KRb3BeP2 (R3m) by PET-OMat-S (machine-learned potential) -> cell volume per atom 35.9 Å³/atom
BeZn2Te3 (P3m1), at 1.5 GPa by LDA+U (remark: without LO-TO splitting) -> top zone-centre optical mode 489 1/cm
Sc2NiAs (Amm2) by SCAN+rVV10 -> enthalpy of formation -1.01 eV per atom
Cu₂VS₄ (P-42m, #111) by r2SCAN+D3(BJ) -> cell volume per atom 20.2 Å³/atom
ZrPtIn (P63/mmc) by PET-OMAD-S (machine-learned potential) -> enthalpy of formation -0.77 eV per atom
AuPd5As (P4/mmm) by PBEsol (remark: without LO-TO splitting) -> top zone-centre optical mode 243 1/cm
Sc₂CH₂ (P-3m1, #164), same cell size and shape as Sc₂CF₂ by r2SCAN+D3(BJ) -> mean nearest-neighbor separation 2.182 angstrom, average H-site bond length (3 nearest neighbors) 2.156 angstrom
In₄Ga₂P₃Bi₃ (Pmm2, #25) by PBEsol -> cell volume per atom 29.1 Å³/atom
CoNi₈ (I4/mmm, #139) by PET-OMat-S (machine-learned potential) -> bulk modulus B0 201 GPa
InAl3Sb2As2 (R3m), on the lattice of InGa3Sb2As2 by PBEsol -> frequency of the lowest Γ-point optical mode (negative values denote imaginary frequencies) 36.72 1/cm
CuAu-I-type PtMn, ε_biax = +1.5% in the (110) plane by WC -> net magnetization 0.00 μ_B/atom
LaPtSb (I4₁md, #109) by HISS -> density of states within about 0.2 eV of the Fermi energy 0.371 states/eV per atom
CaCuAs (P6₃/mmc, #194) by HSE12s (remark: doubtful) -> theoretical minimum vertical band gap 1.391 eV
BaMg₂SbBi (P3m1, #156) by MS-B86bl -> theoretical Eg 0.94 eV
LaCo₂B₂ (I4/mmm, #139), P = 6 GPa by SG4 -> out-of-plane (c-axis) ρλ product 9.171 10⁻¹⁶ Ω m²
Pb₂SeTe (Pmm2, #25), uniaxial [010] strain of +2.4%, laterally clamped by LDA (remark: without LO-TO splitting) -> top zone-centre optical mode 94 1/cm
ScInN₂ (R-3m, #166) by optB88-vdW -> hole effective mass (harmonic mean over directions) 0.427 m_0
Zn₃Pb₃Se₅Te (P3m1, #156) by PBEsol (remark: doubtful) -> ⟨ε∞⟩ 9.725, directionally averaged long-wavelength refractive index 3.119
Zr2N2Se (P63/mmc), at 8 GPa by SevenNet-0 (machine-learned potential) -> cell volume per atom 14.9 Å³/atom
NaLiBe2Bi2 (P-3m1) by PET-OMAD-S (machine-learned potential) -> bulk modulus B0 32 GPa
Si₅CGe₄ (I-4m2, #119), +3.6% [110]/[001] shear strain by PBEsol -> frequency of the lowest Γ-point optical mode (negative values denote imaginary frequencies) 72.24 1/cm
MoWO₄ (P4/mmm, #123) by SOGGA (remark: doubtful: a missing or small moment may come from starting with too little spin, or none) -> net magnetization 0.34 μ_B/atom
CaPtSiGe2 (I4mm), +2.4% biaxial strain in the (110) plane by HISS (remark: without LO-TO splitting) -> top zone-centre optical mode 354 1/cm
wurtzite magnesium telluride (P6₃mc, #186) by PBEsol on HSE06 bands + spin-orbit coupling -> 300 K ab-plane hole mobility μh 26.75 cm²/Vs, hole drift mobility μp (∥ c, T = 300 K) 30.55 cm²/Vs, average hole mobility in the strained plane at room temperature 26.75 cm²/Vs, p-type carrier mobility at room temperature, perpendicular to the plane of applied strain 30.55 cm²/Vs